TiZrHf2N4Br4, nanosheet | DFT (LDA) (remark: doubtful) | E_vac − E_CBM 5.22 eV